Relaxed structures from a DFT study of interstitial C near the interface of nitrided SiO2 on the polar faces of 4H-SiC

They can include metastable forms and reference structures, such as a clean host or a free molecule. Learned potentials proposed many of the starting structures, and made any amorphous part.

A periodic cell (C84H3N13O62Si122, charge -1, net moment 1 μB), relaxed in r2SCAN:
284
Lattice="11.0972 0 0 -0.4268 11.089 0 -0.4669 -0.38 26.8402" pbc="T T T"
C 7.973 0.721 0.563
C 2.026 2.057 0.724
C 3.294 7.307 0.704
C 0.22 7.94 0.696
C 10.126 2.934 0.812
N 5.003 1.377 0.945
C 1.214 5.053 0.874
C 6.176 6.495 0.916
N 5.404 9.557 0.91
N 10.557 10.988 0.912
N 7.087 3.621 1
N 4.171 4.266 0.991
N 8.397 8.898 0.96
N 2.449 10.254 0.953
N 9.286 5.784 1.072
Si 8.014 7.087 1.195
Si 9.728 1.139 1.319
Si 1.99 8.551 1.331
Si 10.05 9.308 1.306
Si 7.107 10.031 1.292
Si 1.579 0.33 1.375
Si 6.678 1.919 1.369
Si 3.75 2.584 1.38
Si 0.76 3.331 1.434
Si 2.942 5.518 1.424
Si 5.001 7.853 1.389
Si 4.141 10.753 1.383
Si 8.781 4.14 1.462
Si 5.811 4.777 1.469
Si -0.163 6.241 1.486
C 9.681 1.135 3.228
C 7.986 7.07 3.232
C 1.999 8.501 3.24
C 10.141 9.245 3.226
C 7.119 10.043 3.22
C 1.58 0.383 3.267
C 6.704 1.859 3.265
C 3.709 2.592 3.28
C 0.744 3.336 3.304
C 8.827 4.083 3.326
C 5.844 4.82 3.338
C 2.881 5.571 3.302
C -0.111 6.292 3.338
C 4.975 7.794 3.278
C 4.136 10.739 3.276
Si 6.271 0.145 3.9
Si 3.285 0.875 3.907
Si 0.297 1.607 3.892
Si 8.402 2.355 3.904
Si 5.424 3.092 3.92
Si 2.452 3.835 3.918
Si 10.543 4.567 3.929
Si 7.557 5.356 3.904
Si 4.58 6.067 3.926
Si 1.592 6.793 3.917
Si 9.672 7.538 3.887
Si 6.716 8.29 3.858
Si 3.704 9.017 3.9
Si 0.725 9.738 3.883
Si 8.838 10.485 3.852
C 6.271 0.142 5.804
C 3.287 0.879 5.805
C 0.298 1.61 5.789
C 8.409 2.351 5.801
C 5.43 3.093 5.811
C 2.446 3.839 5.808
C 10.549 4.572 5.813
C 7.557 5.332 5.805
C 4.576 6.065 5.815
C 1.59 6.797 5.813
C 9.688 7.54 5.794
C 6.698 8.285 5.783
C 3.705 9.015 5.805
C 0.729 9.74 5.787
C 8.837 10.483 5.766
Si 1.58 0.373 6.404
Si 9.688 1.112 6.399
Si 6.705 1.861 6.428
Si 3.725 2.605 6.42
Si 0.734 3.34 6.411
Si 8.829 4.09 6.405
Si 5.855 4.828 6.423
Si 2.875 5.568 6.423
Si -0.13 6.311 6.408
Si 7.98 7.054 6.416
Si 4.997 7.79 6.421
Si 2.006 8.518 6.434
Si 10.117 9.258 6.409
Si 7.128 9.999 6.409
Si 4.138 10.736 6.428
C 1.583 0.37 8.29
C 9.69 1.108 8.284
C 6.707 1.867 8.322
C 3.731 2.608 8.303
C 0.736 3.341 8.298
C 8.827 4.093 8.286
C 5.85 4.826 8.32
C 2.877 5.566 8.307
C -0.133 6.313 8.294
C 7.982 7.049 8.319
C 4.993 7.783 8.321
C 2.004 8.516 8.335
C 10.119 9.264 8.312
C 7.128 9.999 8.311
C 4.139 10.734 8.327
Si -0.117 -0.102 8.937
Si 7.987 0.632 8.94
Si 4.997 1.373 8.947
Si 2.033 2.084 8.894
Si 10.092 2.843 8.87
Si 7.132 3.598 8.941
Si 1.162 5.1 8.894
Si 9.267 5.809 8.934
Si 6.274 6.551 8.947
Si 8.413 8.776 8.942
Si 4.145 4.332 8.952
Si 3.289 7.284 8.96
Si 0.29 8.025 8.954
Si 5.421 9.5 8.951
Si 2.429 10.241 8.96
C 10.087 2.841 10.724
C -0.108 -0.092 10.847
C 7.989 0.638 10.841
C 4.993 1.372 10.845
C 2.044 2.074 10.758
C 7.14 3.602 10.84
C 1.165 5.111 10.759
C 9.272 5.805 10.841
C 6.276 6.549 10.848
C 8.416 8.784 10.841
C 4.148 4.333 10.864
C 3.281 7.276 10.871
C 0.28 8.022 10.867
C 5.415 9.489 10.856
C 2.424 10.236 10.875
Si 0.732 3.34 11.159
Si 9.71 1.149 11.443
Si 6.702 1.878 11.448
Si 8.867 4.069 11.444
Si 7.991 7.052 11.441
Si 1.59 0.4 11.506
Si 3.705 2.606 11.468
Si 5.866 4.827 11.484
Si 2.845 5.545 11.492
Si -0.121 6.281 11.491
Si 4.988 7.756 11.498
Si 1.986 8.502 11.491
Si 10.119 9.286 11.479
Si 7.122 10.003 11.461
Si 4.142 10.732 11.468
C 0.735 3.333 12.886
C 9.728 1.176 13.345
C 6.687 1.888 13.32
C 8 7.063 13.309
C 3.689 2.616 13.38
C 8.903 4.055 13.367
C 5.905 4.836 13.403
C 2.825 5.508 13.429
C -0.126 6.259 13.448
C 4.97 7.727 13.424
C 1.971 8.493 13.376
C 10.115 9.319 13.391
C 7.113 10.012 13.351
C 4.14 10.718 13.36
C 1.593 0.423 13.501
Si 0.36 1.845 13.909
Si 8.408 2.364 13.935
Si 2.214 3.742 13.898
Si -0.373 4.389 13.911
Si 7.664 5.336 13.931
Si 3.688 8.99 13.933
Si 6.259 0.163 13.953
Si 3.335 0.892 14.012
Si 5.424 3.13 13.995
Si 9.68 7.59 13.959
Si 6.701 8.267 13.98
Si 8.808 10.558 13.952
Si 4.549 5.966 14.058
Si 1.57 6.741 14.079
Si 0.72 9.751 14.074
C 0.738 3.307 15.207
O 7.955 5.461 15.546
H 6.714 8.259 15.462
O 3.639 0.967 15.639
O 8.391 2.195 15.577
O 3.495 8.954 15.558
O 8.561 10.741 15.59
N 6.307 0.409 15.7
O 4.532 5.674 15.699
N 9.512 7.79 15.671
N 5.376 3.1 15.757
N 0.742 9.441 15.823
N 1.64 6.81 15.854
Si 7.93 0.755 16.203
Si 5.059 1.461 16.297
H 0.723 3.283 16.297
Si 2.139 8.45 16.293
Si 8.99 6.336 16.432
Si 5.003 4.491 16.731
O 10.36 5.456 16.698
Si -0.614 8.786 16.702
Si 0.621 6.264 17.162
O 6.121 5.178 17.689
O 8.216 6.803 17.741
O 0.04 7.688 17.719
O 7.938 0.863 17.782
O 3.917 3.923 17.838
O 2.599 8.439 17.818
O 9.774 9.696 17.835
O 4.902 1.504 17.912
Si 6.873 6.348 18.506
O 1.201 5.657 18.567
O 5.95 7.669 18.686
O 0.272 0.658 18.849
Si 4 2.579 18.758
O 2.515 1.992 18.988
Si 10.016 10.463 19.234
Si 7.633 0.377 19.284
O 6.026 10.345 19.306
Si 2.468 8.861 19.357
O 2.069 10.428 19.377
Si 1.715 0.744 19.591
Si 5.536 8.841 19.731
O 8.999 -0.28 19.802
O 7.45 5.751 19.88
O 10.167 6.181 20.039
Si 0.705 6.361 19.987
O 3.947 8.786 19.988
O 7.453 1.736 20.135
O 1.434 7.832 20.073
O 4.662 2.784 20.205
O -0.366 9.798 20.566
Si 8.827 5.518 20.706
O 8.958 3.894 20.884
O 6.231 8.454 21.123
O 1.406 0.859 21.19
O 1.227 5.624 21.328
Si 7.956 2.702 21.352
Si 5.18 2.55 21.716
Si 0.209 10.657 21.847
O 6.572 3.36 21.899
O 5.512 1.006 22.102
O 8.591 6.242 22.105
O 7.566 10.426 22.174
O 8.682 1.82 22.501
Si 6.571 9.2 22.502
O 4.035 2.96 22.747
O 10.513 0.001 22.785
O 1.273 9.899 22.803
Si 1.362 5.723 22.935
Si 8.96 0.306 23.02
O 5.267 9.789 23.241
O 1.996 4.336 23.402
O 2.234 6.979 23.419
Si 5.285 0.229 23.512
Si 7.824 6.658 23.452
O 7.271 8.159 23.452
O 6.594 5.637 23.701
O -0.012 5.87 23.72
O 3.717 0.262 23.822
Si 3.263 3.585 24.006
Si 2.064 10.364 24.153
O 4.578 7.207 24.278
O 8.616 -0.002 24.586
O 8.946 6.787 24.56
O 4.309 4.58 24.706
Si 5.342 5.825 24.72
Si 3.053 7.521 24.7
O 6.14 0.854 24.759
O 2.668 9.071 24.892
O 1.521 0.134 25.117
O 2.644 2.534 25.069
Si 10.223 6.03 25.068
O -0.049 2.2 25.221
O 8.262 2.351 25.353
Si 7.59 0.855 25.529
O 9.859 4.492 25.482
Si 1.422 1.656 25.689
Si 9.712 2.921 25.839
O 2.757 6.724 26.095
O -0.169 7.082 26.129
C 6.056 6.094 26.332
O 7.273 6.648 26.274
H 0.784 4.677 26.623

A periodic cell (C84H3N13O62Si122, charge -1, net moment 1 μB), relaxed in r2SCAN:
284
Lattice="11.0972 0 0 -0.4268 11.089 0 -0.4669 -0.38 26.8402" pbc="T T T"
C 6.219 5.836 0.173
C 7.996 0.689 0.554
C 2.002 2.034 0.72
C 6.447 7.133 0.652
C 3.326 7.282 0.729
C 0.214 7.959 0.702
C 10.123 2.949 0.8
C 1.199 5.068 0.871
N 8.475 8.929 0.919
N 5.387 9.692 0.93
N 10.572 11.007 0.923
N 4.978 1.379 0.96
N 7.111 3.458 0.996
N 4.074 4.181 0.989
N 9.221 5.852 0.987
N 2.446 10.253 0.969
Si 9.731 1.148 1.317
Si 5.769 4.576 1.319
Si 8.072 7.226 1.336
Si 5.051 7.972 1.32
Si 2.01 8.542 1.342
Si 10.098 9.344 1.33
Si 7.119 10.04 1.262
Si 1.579 0.328 1.39
Si 6.68 1.827 1.381
Si 3.698 2.539 1.398
Si 0.753 3.338 1.424
Si 8.741 4.143 1.413
Si 2.938 5.504 1.431
Si 4.122 10.793 1.413
Si -0.185 6.258 1.462
C 9.677 1.144 3.223
C 5.839 4.838 3.213
C 4.967 7.825 3.245
C 1.987 8.505 3.248
C 10.143 9.26 3.243
C 7.127 10.041 3.204
C 1.576 0.387 3.281
C 6.695 1.838 3.272
C 3.691 2.581 3.292
C 0.737 3.341 3.296
C 8.818 4.097 3.285
C 2.872 5.568 3.3
C -0.128 6.297 3.319
C 7.994 7.091 3.258
C 4.118 10.748 3.301
Si 6.263 0.134 3.904
Si 3.276 0.875 3.932
Si 0.293 1.614 3.892
Si 8.393 2.362 3.884
Si 5.415 3.1 3.882
Si 2.445 3.837 3.917
Si 10.533 4.572 3.912
Si 7.542 5.357 3.856
Si 4.582 6.085 3.864
Si 1.584 6.793 3.906
Si 9.685 7.552 3.905
Si 6.696 8.307 3.856
Si 3.696 9.021 3.9
Si 0.726 9.746 3.897
Si 8.834 10.494 3.854
C 6.267 0.141 5.806
C 3.282 0.883 5.821
C 0.294 1.617 5.789
C 8.406 2.36 5.784
C 5.426 3.108 5.782
C 2.438 3.844 5.805
C 10.54 4.578 5.799
C 7.546 5.337 5.769
C 4.578 6.07 5.776
C 1.583 6.8 5.804
C 9.688 7.548 5.8
C 6.694 8.293 5.777
C 3.698 9.017 5.806
C 0.727 9.747 5.796
C 8.832 10.491 5.767
Si 1.574 0.38 6.411
Si 9.683 1.12 6.394
Si 6.7 1.87 6.41
Si 3.723 2.614 6.411
Si 0.727 3.346 6.406
Si 8.82 4.099 6.388
Si 5.849 4.838 6.402
Si 2.876 5.574 6.404
Si -0.133 6.313 6.406
Si 7.974 7.057 6.402
Si 4.991 7.791 6.408
Si 2.001 8.521 6.433
Si 10.114 9.266 6.413
Si 7.125 10.004 6.41
Si 4.133 10.737 6.43
C 1.577 0.375 8.294
C 9.684 1.115 8.279
C 6.701 1.873 8.308
C 3.731 2.615 8.296
C 0.731 3.347 8.293
C 8.821 4.1 8.273
C 5.846 4.832 8.304
C 2.877 5.572 8.293
C -0.136 6.316 8.29
C 7.978 7.051 8.309
C 4.99 7.784 8.312
C 2 8.518 8.335
C 10.115 9.269 8.314
C 7.124 10.001 8.31
C 4.135 10.736 8.328
Si -0.123 -0.097 8.937
Si 7.981 0.638 8.932
Si 4.994 1.377 8.94
Si 2.031 2.09 8.888
Si 10.087 2.849 8.863
Si 7.127 3.603 8.929
Si 4.144 4.338 8.942
Si 1.162 5.105 8.887
Si 9.263 5.813 8.927
Si 6.271 6.554 8.938
Si 8.409 8.777 8.938
Si 5.418 9.501 8.947
Si 3.287 7.287 8.955
Si 0.287 8.029 8.953
Si 2.425 10.243 8.959
C 10.083 2.845 10.719
C -0.113 -0.089 10.847
C 7.986 0.641 10.835
C 4.991 1.375 10.839
C 2.042 2.078 10.754
C 7.136 3.606 10.831
C 1.164 5.114 10.754
C 9.27 5.808 10.837
C 6.275 6.552 10.842
C 8.413 8.785 10.838
C 4.147 4.337 10.857
C 3.279 7.278 10.867
C 0.277 8.025 10.867
C 5.413 9.49 10.852
C 2.42 10.237 10.873
Si 0.729 3.343 11.154
Si 9.706 1.152 11.439
Si 6.699 1.881 11.442
Si 8.863 4.072 11.439
Si 7.989 7.054 11.44
Si 1.586 0.403 11.502
Si 3.703 2.61 11.461
Si 5.865 4.83 11.479
Si 2.845 5.548 11.489
Si -0.123 6.283 11.489
Si 4.986 7.757 11.494
Si 1.984 8.503 11.489
Si 10.116 9.288 11.48
Si 7.119 10.005 11.456
Si 4.139 10.733 11.462
C 0.732 3.335 12.881
C 9.725 1.178 13.344
C 6.685 1.889 13.315
C 7.999 7.064 13.309
C 7.113 10.014 13.347
C 3.688 2.618 13.374
C 8.9 4.056 13.365
C 5.905 4.837 13.399
C 2.825 5.509 13.43
C -0.128 6.259 13.449
C 4.97 7.727 13.421
C 1.97 8.492 13.376
C 10.114 9.319 13.395
C 4.138 10.718 13.354
C 1.59 0.423 13.497
Si 6.258 0.163 13.945
Si 0.358 1.845 13.905
Si 8.405 2.364 13.935
Si 2.212 3.743 13.894
Si -0.375 4.39 13.907
Si 7.663 5.337 13.931
Si 3.687 8.99 13.93
Si 3.332 0.893 14.002
Si 5.423 3.132 13.991
Si 9.678 7.59 13.964
Si 6.7 8.269 13.977
Si 8.806 10.559 13.953
Si 4.551 5.966 14.06
Si 1.569 6.74 14.081
Si 0.721 9.751 14.075
C 0.735 3.308 15.203
O 7.956 5.46 15.548
H 6.713 8.263 15.459
O 3.634 0.967 15.627
O 8.386 2.194 15.578
O 3.497 8.951 15.556
O 8.557 10.742 15.592
N 6.304 0.405 15.691
O 4.544 5.674 15.703
N 9.512 7.785 15.679
N 5.378 3.099 15.755
N 0.747 9.436 15.826
N 1.641 6.803 15.86
Si 7.922 0.754 16.205
Si 5.055 1.456 16.284
H 0.722 3.283 16.292
Si 2.145 8.443 16.296
Si 8.99 6.331 16.44
Si 5.008 4.488 16.736
O 10.362 5.454 16.711
Si -0.607 8.782 16.707
Si 0.626 6.258 17.174
O 6.116 5.174 17.715
O 0.048 7.686 17.726
O 7.914 0.863 17.786
O 3.917 3.909 17.834
O 8.213 6.786 17.754
O 2.616 8.421 17.821
O 9.788 9.698 17.84
O 4.889 1.481 17.895
Si 6.869 6.35 18.528
O 1.206 5.657 18.586
Si 3.996 2.558 18.743
O 5.947 7.672 18.707
O 0.267 0.661 18.879
O 2.509 1.983 18.994
Si 10.014 10.459 19.245
Si 7.622 0.372 19.291
O 6.016 10.34 19.327
Si 2.473 8.851 19.357
O 2.066 10.416 19.358
Si 1.72 0.73 19.602
Si 5.535 8.837 19.761
O 8.564 10.8 19.794
O 7.439 5.799 19.927
O 10.159 6.155 20.012
Si 0.695 6.364 20.002
O 3.944 8.778 20.012
O 1.431 7.833 20.076
O 7.432 1.719 20.157
O 4.688 2.737 20.176
O -0.374 9.79 20.579
Si 8.828 5.515 20.715
O 8.888 3.891 20.895
O 1.441 0.822 21.207
O 6.239 8.456 21.154
Si 7.901 2.692 21.379
O 1.172 5.672 21.384
Si 5.103 2.496 21.716
Si 0.218 10.635 21.863
O 6.499 3.299 21.951
O 5.451 0.963 22.134
O 8.703 6.227 22.144
O 7.576 10.463 22.159
O 8.678 1.84 22.518
Si 6.639 9.205 22.517
O 3.839 2.904 22.616
O 10.525 0.016 22.789
O 1.261 9.847 22.823
Si 8.973 0.326 23.026
Si 1.29 5.74 22.997
O 6.413 5.76 23.327
O 5.342 9.746 23.306
O 1.732 4.259 23.441
Si 7.783 6.621 23.396
O 7.458 8.191 23.422
Si 5.293 0.178 23.549
O 2.414 6.799 23.466
O -0.072 6.134 23.757
O 3.729 0.168 23.866
Si 3.093 3.536 23.898
Si 2.071 10.273 24.18
O 4.16 4.598 24.452
O 8.616 -0.006 24.583
Si 5.373 5.654 24.564
O 8.618 6.439 24.747
O 4.691 7.133 24.687
O 6.141 0.852 24.772
Si 3.101 7.412 24.797
O 2.683 8.965 24.882
O 2.603 2.47 25.012
Si 10.119 6.027 25.102
O 1.537 0.046 25.153
O -0.073 2.075 25.213
O 8.274 2.349 25.342
O 10.023 4.432 25.441
Si 7.596 0.855 25.532
Si 1.412 1.582 25.684
Si 9.739 2.884 25.822
O 6.309 5.129 25.775
O 2.583 6.67 26.146
O -0.331 7.15 26.123
H 0.784 4.689 26.622

A periodic cell (C84H3N13O62Si122, charge -1, net moment 1 μB), relaxed in r2SCAN:
284
Lattice="11.0972 0 0 -0.4268 11.089 0 -0.4669 -0.38 26.8402" pbc="T T T"
C 7.97 0.724 0.562
C 2.026 2.056 0.72
C 3.25 7.302 0.735
C 0.169 7.951 0.702
C 10.129 2.929 0.809
N 4.996 1.382 0.945
C 1.215 5.059 0.883
C 6.161 6.55 0.932
N 8.388 8.889 0.919
N 5.388 9.569 0.909
N 10.549 10.987 0.917
N 7.083 3.626 1.004
N 4.161 4.272 0.981
N 9.294 5.778 1.03
N 2.437 10.255 0.957
Si 8.037 7.099 1.205
Si 9.724 1.139 1.321
Si 1.962 8.555 1.335
Si 10.033 9.314 1.321
Si 7.094 10.027 1.277
Si 1.571 0.332 1.379
Si 6.671 1.927 1.369
Si 3.746 2.59 1.378
Si 0.76 3.334 1.432
Si 8.778 4.138 1.446
Si 5.803 4.806 1.441
Si 2.935 5.52 1.444
Si 4.98 7.862 1.376
Si 4.13 10.76 1.386
Si -0.164 6.24 1.485
C 9.674 1.14 3.229
C 7.997 7.073 3.229
C 1.981 8.508 3.244
C 10.126 9.254 3.234
C 7.114 10.043 3.209
C 1.572 0.389 3.271
C 6.698 1.864 3.263
C 3.703 2.599 3.279
C 0.74 3.34 3.304
C 8.825 4.09 3.315
C 5.837 4.832 3.322
C 2.875 5.571 3.316
C -0.117 6.297 3.337
C 4.959 7.804 3.273
C 4.126 10.746 3.276
Si 6.707 8.291 3.847
Si 6.265 0.147 3.894
Si 3.279 0.882 3.908
Si 0.291 1.613 3.893
Si 8.396 2.362 3.899
Si 5.42 3.104 3.912
Si 2.447 3.838 3.923
Si 10.539 4.572 3.926
Si 7.553 5.36 3.894
Si 4.576 6.075 3.923
Si 1.585 6.797 3.92
Si 9.674 7.544 3.894
Si 3.693 9.023 3.898
Si 0.714 9.746 3.887
Si 8.827 10.492 3.854
C 6.269 0.145 5.8
C 3.284 0.884 5.806
C 0.294 1.616 5.791
C 8.406 2.358 5.797
C 5.427 3.1 5.806
C 2.443 3.843 5.812
C 10.546 4.577 5.812
C 7.555 5.337 5.799
C 4.574 6.071 5.814
C 1.587 6.802 5.815
C 9.688 7.546 5.799
C 6.696 8.288 5.776
C 3.699 9.02 5.805
C 0.724 9.746 5.79
C 8.832 10.489 5.768
Si 1.576 0.38 6.406
Si 9.684 1.118 6.399
Si 6.702 1.867 6.423
Si 3.724 2.61 6.419
Si 0.731 3.344 6.413
Si 8.827 4.096 6.402
Si 5.853 4.834 6.42
Si 2.873 5.573 6.423
Si -0.132 6.315 6.411
Si 7.979 7.058 6.413
Si 4.994 7.794 6.418
Si 2.002 8.523 6.435
Si 10.113 9.264 6.412
Si 7.125 10.002 6.407
Si 4.135 10.741 6.426
C 1.582 0.375 8.292
C 9.688 1.113 8.284
C 6.706 1.871 8.319
C 3.731 2.613 8.303
C 0.734 3.345 8.3
C 8.826 4.098 8.285
C 5.85 4.83 8.318
C 2.876 5.571 8.307
C -0.134 6.317 8.297
C 7.981 7.053 8.319
C 4.993 7.787 8.319
C 2.003 8.52 8.337
C 10.118 9.269 8.315
C 7.126 10.002 8.31
C 4.138 10.738 8.327
Si -0.119 -0.097 8.938
Si 7.986 0.636 8.938
Si 4.997 1.377 8.946
Si 2.033 2.089 8.894
Si 10.091 2.847 8.871
Si 7.131 3.602 8.939
Si 1.162 5.104 8.896
Si 9.267 5.814 8.934
Si 6.274 6.556 8.946
Si 8.411 8.779 8.942
Si 4.146 4.337 8.951
Si 3.289 7.288 8.96
Si 0.289 8.03 8.956
Si 5.421 9.504 8.951
Si 2.428 10.245 8.96
C 10.088 2.844 10.726
C -0.108 -0.089 10.849
C 7.99 0.641 10.841
C 4.995 1.376 10.844
C 2.046 2.078 10.759
C 7.141 3.606 10.839
C 1.166 5.114 10.761
C 9.273 5.809 10.843
C 6.278 6.553 10.848
C 8.417 8.787 10.843
C 4.15 4.337 10.864
C 3.283 7.279 10.872
C 0.281 8.026 10.871
C 5.417 9.492 10.856
C 2.425 10.239 10.875
Si 0.733 3.343 11.16
Si 9.711 1.152 11.444
Si 6.703 1.881 11.447
Si 8.868 4.072 11.445
Si 7.993 7.055 11.444
Si 1.591 0.403 11.506
Si 3.707 2.61 11.467
Si 5.869 4.83 11.485
Si 2.848 5.549 11.492
Si -0.119 6.284 11.494
Si 4.99 7.759 11.498
Si 1.988 8.505 11.492
Si 10.12 9.289 11.483
Si 7.124 10.006 11.461
Si 4.144 10.735 11.466
C 0.737 3.336 12.887
C 9.73 1.178 13.349
C 6.69 1.89 13.319
C 8.005 7.065 13.314
C 3.692 2.619 13.379
C 8.906 4.057 13.369
C 5.91 4.839 13.405
C 2.829 5.51 13.432
C 4.974 7.729 13.425
C 1.975 8.495 13.379
C 10.119 9.321 13.398
C 7.118 10.014 13.352
C 4.143 10.72 13.357
C 1.595 0.425 13.5
C -0.122 6.261 13.453
Si 0.363 1.846 13.91
Si 8.411 2.365 13.938
Si 2.218 3.744 13.898
Si -0.37 4.391 13.912
Si 7.669 5.338 13.936
Si 3.692 8.992 13.933
Si 6.263 0.164 13.95
Si 3.337 0.894 14.006
Si 5.428 3.133 13.995
Si 9.685 7.592 13.966
Si 6.704 8.27 13.982
Si 8.811 10.561 13.958
Si 4.554 5.968 14.061
Si 1.575 6.743 14.082
Si 0.726 9.753 14.078
C 0.741 3.309 15.208
H 6.717 8.262 15.464
O 3.639 0.968 15.631
O 8.391 2.197 15.581
O 7.967 5.46 15.552
O 3.505 8.956 15.559
O 8.562 10.745 15.598
N 6.31 0.407 15.697
O 4.542 5.675 15.703
N 9.523 7.787 15.681
N 5.382 3.101 15.758
N 0.755 9.44 15.829
N 1.652 6.809 15.859
Si 7.928 0.759 16.209
Si 5.06 1.457 16.287
H 0.727 3.284 16.298
Si 2.153 8.449 16.299
Si 9.001 6.333 16.441
Si 5.01 4.491 16.735
O 10.373 5.457 16.716
Si -0.598 8.782 16.709
Si 0.64 6.261 17.171
O 6.118 5.184 17.707
O 8.219 6.797 17.749
O 0.061 7.688 17.727
O 7.922 0.876 17.791
O 3.922 3.912 17.836
O 2.627 8.432 17.823
O 9.793 9.695 17.843
O 4.894 1.482 17.898
Si 6.874 6.357 18.519
O 1.235 5.659 18.576
Si 4.006 2.562 18.745
O 5.959 7.681 18.709
O 0.283 0.657 18.874
O 2.52 1.988 19.006
Si 10.025 10.46 19.244
Si 7.634 0.383 19.296
O 6.026 10.352 19.327
Si 2.488 8.855 19.362
O 2.082 10.42 19.374
Si 1.73 0.733 19.608
O 9.003 -0.281 19.793
Si 5.549 8.848 19.762
O 7.45 5.788 19.908
O 10.181 6.143 19.976
Si 0.715 6.362 19.99
O 3.959 8.781 20.017
O 1.447 7.832 20.077
O 7.448 1.728 20.166
O 4.709 2.745 20.172
O -0.367 9.79 20.581
Si 8.847 5.523 20.686
O 8.9 3.904 20.899
O 1.439 0.829 21.211
O 6.263 8.476 21.153
Si 7.916 2.705 21.386
O 1.181 5.667 21.376
Si 5.119 2.492 21.711
Si 0.219 10.639 21.865
O 6.509 3.3 21.964
O 5.459 0.957 22.124
O 8.735 6.277 22.09
O 7.568 10.514 22.152
O 8.702 1.868 22.53
Si 6.662 9.234 22.512
O 3.846 2.886 22.607
O 10.527 0.019 22.792
O 1.263 9.854 22.826
Si 8.98 0.349 23.032
Si 1.305 5.744 22.988
O 6.388 5.873 23.202
Si 7.805 6.663 23.335
O 5.361 9.748 23.313
O 1.78 4.276 23.442
O 7.525 8.243 23.403
Si 5.303 0.179 23.544
O 2.415 6.818 23.456
O -0.053 6.12 23.754
O 3.74 0.162 23.864
Si 3.133 3.542 23.893
Si 2.069 10.286 24.181
O 4.244 4.584 24.414
Si 5.389 5.713 24.472
O 8.619 0.01 24.586
O 8.634 6.416 24.674
O 4.671 7.163 24.668
O 6.145 0.867 24.763
Si 3.081 7.427 24.799
O 2.656 8.975 24.901
O 2.63 2.496 25.022
O 1.546 0.075 25.148
Si 10.12 6.019 25.086
O -0.062 2.093 25.217
O 8.273 2.362 25.352
O 10.028 4.433 25.448
Si 7.595 0.868 25.535
Si 1.427 1.61 25.685
O 6.396 5.295 25.668
Si 9.742 2.888 25.833
O 2.589 6.659 26.143
O -0.354 7.142 26.121
H 0.796 4.693 26.634
C 6.544 6.325 26.582
